Computed values

Calculations on the Rh3YB2 (11-21) surface (P6/mmm) with PET-MAD yield a non-dissociative N2 adsorption energy for structures optimised and evaluated with a machine-learning interatomic potential of -1.05 eV and a N2 dissociation final-state energy EFS (adjacent fragments, ML potential energies and geometries) of -2.41 eV.
Calculations on the InIrLa (11-21) surface (P-62m) with PET-MAD yield a non-dissociative N2 adsorption energy for structures optimised and evaluated with a machine-learning interatomic potential of -0.49 eV.
Calculations on the Ru2MoZrP2 (1 0 1) surface (P2_1/m) with PET-MAD yield a non-dissociative N2 adsorption energy for structures optimised and evaluated with a machine-learning interatomic potential of -1.07 eV.